Calculated properties

the aqueous cleavage of the Si-O bond of Si(OH)2F-OSiH3 (a cluster model of SiO2) by water (helped by acetic acid), 3 further explicit waters, etchant at 1 mol/L, associative path by PBE0-D3(BJ)/SMD//B3LYP-D4 (remark: this method missed its lab check) → G$_{rel}$ of the reactant complex (RC) at 25 °C, with the infinitely separated reactants set to zero 5.7 kJ mol⁻¹, Gibbs free energy change at 25 °C from the separated reactants to transition state 1 (Si-O bond-forming step) 42.1 kJ mol⁻¹, G(first intermediate, adduct) − G(separated reactants) at 25 °C 33.4 kJ mol⁻¹, TS2 free energy vs. free reactants (2 H transfers, 25 °C) 44.8 kJ mol⁻¹, Gibbs free energy of the second intermediate (adduct) relative to the separated reactants at 25 °C 46.6 kJ mol⁻¹, Gibbs energy ΔG at 25 °C of the third intermediate (an adduct) referenced to infinitely separated reactants 51.8 kJ mol⁻¹
the aqueous cleavage of the Ga-O bond of Ga(OH)2(H2O)-OGa(OH)2(H2O) (a cluster model of Ga2O3) by NH2OH (by its O), 3 further explicit waters, etchant at 1 mol/L, a path on which the metal first binds the new group by r2SCAN-D4/SMD//B3LYP-D4 (remark: this method missed its lab check; includes the metal's uptake of water; the metal may hold too few waters; forms with a further bridge, which can be much lower, were left out) → G$_{rel}$ of the reactant complex (RC) at 25 °C, with the infinitely separated reactants set to zero -25.2 kJ mol⁻¹, free energy of TS1 (Ga–O formation with H transfer) relative to the isolated reactants at 25 °C 2.4 kJ mol⁻¹, ΔG of the first intermediate (bond unbroken, new non-aqua ligand on the metal) vs. separated reactants at 25 °C -5.7 kJ mol⁻¹, TS2 free energy vs. free reactants (2 H transfers, 25 °C) -3.4 kJ mol⁻¹, Gibbs free energy change at 25 °C from the separated reactants to the second intermediate, with the bond intact and a new non-water ligand on the metal center -24.3 kJ mol⁻¹, TS3 free energy vs. free reactants (Ga-O bond rupture, 25 °C) 1.2 kJ mol⁻¹
bond-cleaving attack of HF, accompanied by H$_{3}$PO$_{4}$, on the Si–N bond of the Si3N4 cluster model SiF$_{3}$-N(SiH$_{3}$)$_{2}$ in water, 3 extra explicit H2O, [preassociated etchant] = 1 M, associative mechanism by PBE0-D3(BJ)/SMD//B3LYP-D4 (remark: this method missed its lab check) → G$_{rel}$ of the reactant complex (RC) at 25 °C, with the infinitely separated reactants set to zero 33.3 kJ mol⁻¹, free energy of TS1 (Si–F formation with H transfer) relative to the isolated reactants at 25 °C 36.3 kJ mol⁻¹, G(first intermediate, adduct) − G(separated reactants) at 25 °C 12.3 kJ mol⁻¹, TS2 free energy vs. free reactants (2 H transfers, 25 °C) 25.9 kJ mol⁻¹, Gibbs free energy of the second intermediate (adduct) relative to the separated reactants at 25 °C 9.5 kJ mol⁻¹, free-energy change at 25 °C on going from the isolated reactants to the third transition state (formation of the Si-O bond) 21.5 kJ mol⁻¹
the aqueous cleavage of the Si-Cl bond of Si(SiH3)3-Cl (a cluster model of silicon after a halogen's etch) by NH3, 3 further explicit waters, etchant at 1 mol/L, associative path by DLPNO-CCSD(T)/CBS//B3LYP-D4 plus ωB97M-V/SMD solvation (remark: this method missed its lab check) → G$_{rel}$ of the reactant complex (RC) at 25 °C, with the infinitely separated reactants set to zero 31.5 kJ mol⁻¹, Gibbs free energy change at 25 °C from the separated reactants to transition state 1 (Si-N bond-forming step) 42.6 kJ mol⁻¹, relative Gibbs energy of the intermediate adduct (25 °C, separated reactants taken as zero) 12.7 kJ mol⁻¹
the aqueous cleavage of the Si-Si bond of SiH3-SiH3 (a cluster model of silicon) by water (helped by H3PO4), 3 further explicit waters, etchant at 1 mol/L, direct path with no adduct by ωB97M-V/SMD//B3LYP-D4 (remark: this method missed its lab check) → G$_{rel}$ of the reactant complex (RC) at 25 °C, with the infinitely separated reactants set to zero 27.7 kJ mol⁻¹, Gibbs free energy of TS1 (Si–O formation, Si–Si cleavage and H transfer) relative to the separated reactants at 25 °C 143.2 kJ mol⁻¹, G$_{rel}$ of the intermediate after bond scission and attachment of a new group to the center (25 °C, reference: separated reactants) 127.1 kJ mol⁻¹, TS2 free energy vs. free reactants (3 H transfers, 25 °C) 137.1 kJ mol⁻¹, free energy of the product complex with respect to the isolated reactants at 25 °C -50.8 kJ mol⁻¹
aqueous cleavage of the As-O bond of As(OH)2-OAs(OH)2 (a cluster model of the native oxide of a III-V compound of As) by HF2⁻, 3 extra explicit H2O, [etchant] = 1 M, direct route, no adduct by r2SCAN-D4/SMD//B3LYP-D4 (remark: this method missed its lab check) → G$_{rel}$ of the reactant complex (RC) at 25 °C, with the infinitely separated reactants set to zero -8.8 kJ mol⁻¹, free energy of activation (ΔG‡) measured from the separate reactants for As-O bond rupture accompanied by As-F bond formation and hydrogen transfer at 25 °C 45.3 kJ mol⁻¹, free energy of the product complex with respect to the isolated reactants at 25 °C -3.8 kJ mol⁻¹
the aqueous cleavage of the Si-C bond of SiF3-CH(SiH3)2 (a cluster model of SiC or SiCO) by acid hydrolysis with H3O⁺, 3 further explicit waters, etchant at 1 mol/L, associative path by ωB97M-V/SMD//B3LYP-D4 (remark: this method missed its lab check; probably too high, as the hydronium must stay beside the bond) → G$_{rel}$ of the reactant complex (RC) at 25 °C, with the infinitely separated reactants set to zero 35.2 kJ mol⁻¹, Gibbs free energy of the first transition state (Si-O bond formation and 2 H transfers) relative to the separated reactants at 25 °C 83.2 kJ mol⁻¹, relative Gibbs energy of the intermediate adduct (25 °C, separated reactants taken as zero) 73.5 kJ mol⁻¹, Gibbs energy of the second transition state relative to the separated reactants (Si-O forms, Si-C breaks and H transfer, 25 °C) 187.0 kJ/mol, free energy of the product complex with respect to the isolated reactants at 25 °C -21.4 kJ mol⁻¹
H$_{3}$O⁺-promoted hydrolysis of the B-F bond of [B(OH)F$_{2}$-F]⁻ in water, 3 additional explicit water molecules, 1 M etchant, dissociative pathway by ωB97M-V/C-PCM//B3LYP-D4 (remark: this method missed its lab check) → G$_{rel}$ of the reactant complex (RC) at 25 °C, with the infinitely separated reactants set to zero -2.0 kJ mol⁻¹, Gibbs energy of the first transition state relative to the separated reactants (B-F breaks and H transfer, 25 °C) 58.9 kJ/mol, G$_{rel}$ of the intermediate (bond cleaved without replacement, T = 25 °C, isolated reactants as zero) 55.2 kJ mol⁻¹, free energy of the product complex with respect to the isolated reactants at 25 °C 21.1 kJ mol⁻¹